First-principles data

r²SCAN run on ZnBe3Te4(21-30) slab (space group P63mc, No. 186) finished: specific surface energy = 0.36 J/m²
r2SCAN+rVV10 run on Ac4AsP3 (space group Pm-3m, No. 221) finished: bulk elastic modulus = 70 GPa
r²SCAN run on TiMoGa2Ge2 (space group P-1, No. 2) finished: formation energy = -0.27 eV atom⁻¹
r2SCAN+rVV10 run on Sc2Se3 (space group Ia-3, No. 206) finished: cell volume per atom = 24.4 Å^3/atom
r2SCAN+rVV10 run on MgBe3Te4 (space group Pmn21, No. 31) finished: cell volume per atom = 24.9 Å^3/atom
an estimate of Ce³⁺'s light (r2SCAN+U ΔSCF and a learned potential's force constants) run on LaLu(BO3)2 (space group Pmc21, No. 26) finished: estimated Ce³⁺ Stokes shift = 0.68 eV, estimated bandwidth of each component of the Ce³⁺ emission doublet at room temperature = 330 meV
r²SCAN run on CeMgZr3N6 (space group R3m) finished: total magnetic moment per atom = 0.00 μ_B/atom
r²SCAN run on Hf3Si3SbAs2 (space group C2/m, No. 12) finished: modulus of rigidity = 92 GPa, Young's modulus = 221 GPa
HSE06 run on SrAgGeTaO6 (space group P4/nmm, No. 129) finished: total magnetic moment per atom = 0.00 μ_B/atom
r²SCAN run on La2CuTe(10-11) slab (space group R-3m, No. 166) finished: specific surface energy = 0.75 J/m²
HSE06+D3 run on GaAl2Te3 (space group C2/m, No. 12) finished: calculated minimum direct band gap = 1.64 eV, theoretical density = 4.79 g/cc
r²SCAN run on Sr2NiO4 (space group I4/mmm, No. 139) finished: bulk elastic modulus = 125 GPa